crystal & symmetry & lab value & theory & K$_0$ [GPa] \\
\hline
ZrK$_4$CO$_6$ & Imm2, No. 44 & - & CHGNet 0.3.0 (machine-learned potential) & 33 \\
ordered GaTe$_{0.25}$Se$_{0.75}$ & P3m1, No. 156 & - & SevenNet-l3i5+D3(BJ) (machine-learned potential) & 29 \\
Nb3AlN4 & Pm-3m & - & MACE-MPA-0 (machine-learned potential) & 315 \\
BiLiSCl$_2$ & Cmcm, No. 63 & - & SevenNet-l3i5+D3(BJ) (machine-learned potential) & 33 \\
HfWTi2Si4 & Pm & - & PET-MAD-S 1.6 (machine-learned potential) & 164 \\
Sn$_5$C$_3$Ge$_2$ & Imm2, No. 44 & - & PET-OMat-S (machine-learned potential) & 75 \\
As2S3 & C2/m & As2S3 (amorphous): bulk modulus = 13 GPa & PBE+D3(BJ) & 32 \\
Nowotny–Juza ZnLiP & - & - & DFT (PBE) & 64 \\